Calculated properties

When a Zn atom (bonded to 3 O and 1 H; to 4 O without the defect; 1.76 Å from the defect) at an O vacancy holding two H (charge 0; as two H on metals; the missing O was bonded to 1 In, 1 Ga and 1 Zn; nearest metals Ga at 2.0 Å, Zn at 2.2 Å, In at 2.2 Å, Ga at 3.0 Å and Zn at 3.7 Å) in amorphous InGaZnO4 of low density (4.75 g/cm³) is calculated with HSE06 on r²SCAN geometries (remark: such values missed their lab check; a learned potential made the glass; the sign means little, as η is near 1), the ⁶⁷Zn C_Q is 19.7 MHz.